| Compound | System | Method | Remark | ¹⁷O quadrupole coupling C_Q (eQV_zz/h) [MHz] |
|---|---|---|---|---|
| InGaZnO4 (amorphous, low density, 4.75 g/cm³) | O atom (bonded to 2 In, 1 Ga and 1 Zn; 2.87 Å from the defect) at an O vacancy holding one H (charge -1; as H on metal; the missing O was bonded to 2 In, 1 Ga and 1 Zn; nearest metals Zn at 2.1 Å, Ga at 2.2 Å, In at 2.6 Å, Ga at 3.2 Å and In at 3.2 Å) | HSE06 on r2SCAN geometries | such values missed their lab check; a learned potential made the glass; it may ionize in a larger cell; metals trap two of the electrons, and in HSE06 such forms are almost never as stable as charge +1; includes a lasting rearrangement of the glass | 3.12 |